PET-MAD-S 1.6 (machine-learned potential) gives Zr2As (P-62m, #189) a c44 of 66.29 GPa, a Hill-averaged Poisson ratio of 0.294, a longitudinal wave velocity of the polycrystalline aggregate of 5.247 km s⁻¹, a polycrystalline shear wave velocity of 2.833 km s⁻¹ and a Debye temperature (elastic) of 346.8 K.
MACE-MPA-0 (machine-learned potential) predicts that Li2TiTeO6 (R3, #146) has a c44 of 9.59 GPa, a highest Γ-point phonon frequency of the simulation cell of 656.3 cm-1, a Hill-averaged Poisson ratio of 0.334, a longitudinal wave velocity of the polycrystalline aggregate of 5.070 km s⁻¹, a polycrystalline shear wave velocity of 2.530 km s⁻¹ and a Debye temperature (elastic) of 378.4 K.
rigid-ion Morse (force field) gives Mg3Zn4O7 (R3m, #160) a c44 of 29.71 GPa, a Hill-averaged Poisson ratio of 0.385, a longitudinal wave velocity of the polycrystalline aggregate of 6.404 km s⁻¹, a polycrystalline shear wave velocity of 2.770 km s⁻¹ and a Debye temperature (elastic) of 408.7 K.
EAM (force field) gives Pt2AgCu (P4mm) a c44 of 74.60 GPa, a Hill-averaged Poisson ratio of 0.351, a longitudinal wave velocity of the polycrystalline aggregate of 3.917 km s⁻¹, a polycrystalline shear wave velocity of 1.877 km s⁻¹ and a Debye temperature (elastic) of 257.9 K.
PET-OMAD-S (machine-learned potential) predicts that YRuSi (P-6m2, #187) has a c44 of 47.10 GPa, a Hill-averaged Poisson ratio of 0.354, a longitudinal wave velocity of the polycrystalline aggregate of 5.008 km s⁻¹, a polycrystalline shear wave velocity of 2.382 km s⁻¹ and a Debye temperature (elastic) of 300.2 K.
PET-OMat-S (machine-learned potential) gives KLiSe (P4/nmm, #129) a c44 of 13.66 GPa, a Hill-averaged Poisson ratio of 0.236, a longitudinal wave velocity of the polycrystalline aggregate of 3.964 km s⁻¹, a polycrystalline shear wave velocity of 2.331 km s⁻¹ and a Debye temperature (elastic) of 263.3 K.
PET-MAD-S 1.6 (machine-learned potential) predicts that Ag2YGaSe4 (I-4, #82) has a c44 of 10.61 GPa, a Hill-averaged Poisson ratio of 0.417, a longitudinal wave velocity of the polycrystalline aggregate of 3.445 km s⁻¹, a polycrystalline shear wave velocity of 1.301 km s⁻¹ and a Debye temperature (elastic) of 145.5 K.
HSE06 predicts that MgPtCuGa (F-43m, #216) has a c44 of 72.99 GPa and a Hill-averaged Poisson ratio of 0.373.